First-principles data

Calculations on ScTi3Ag4 in I4mm (fixed Zr3ScAg4 cell) with HSE12 yield a calculated electronic band gap of 0.00 eV.

Calculations on RbTaF6 in Fm-3m (+2% [001] uniaxial strain, lateral dimensions fixed) with SG4 yield a static relative permittivity of 3.8.

Calculations on BaZn2Ni in R-3m with r²SCAN yield an ab-plane electron-phonon resistivity at room temperature of 25.72 μΩ·cm, a c-axis resistivity due to electron-phonon scattering at room temperature of 128.4 μΩ·cm, an electron-phonon coupling strength λ of 0.688 and an electronic mean free path at room temperature of 4.521 nm.

Calculations on NaAuPbSe2 in P2/c with r²SCAN yield a volume of 27.7 Å3/atom.

Calculations on Hg4SSe2Te in P2/m with r²SCAN yield a volume of 24.2 Å3/atom.

Calculations on ordered ZnS0.6Te0.4 in Imm2 with PBEsol yield a volume of 22.4 Å3/atom.

With HSE06+BSE, we obtain for BaTiO3 in Amm2 (+3.38% [100]/[001] shear strain) a binding energy E_bind of the lowest momentum-direct exciton of 0.536 eV, an optical gap (lowest bright exciton) of 3.785 eV and a refractive index at λ = 589 nm from the Bethe–Salpeter equation of 2.390. Experimentally, unstrained BaTiO3 (orthorhombic, Amm2) has a refractive index of 2.395 (at 589 nm, least principal value).

Calculations on IrRh2Pt in I-4m2 with PBEsol yield an elastic Debye temperature θ_D of 428.4 K.

With LDA, we obtain for Cd4HgS4Te in Imm2 (+1% biaxial strain parallel to (001)) a volume of 26.2 Å3/atom.

With rMS-RPBEl, we obtain for AlGa3SbAs3 in Pm (remark: doubtful: the gap is so narrow that the bands may be inverted) a conduction-band effective mass of 0.05 m_e.

Calculations on LaCuGe in P-6m2 with WC yield a near-Fermi-level density of states (DOS, window half-width ≈ 0.2 eV) of 0.691 states/eV per atom and a mean magnitude of the group velocity on the Fermi surface of 2.519 10⁵ m/s.

With RS-DDH, we obtain for half-Heusler TiPtGe in F-43m (-1.6% biaxial strain in the (001) plane) a calculated electronic band gap of 1.19 eV.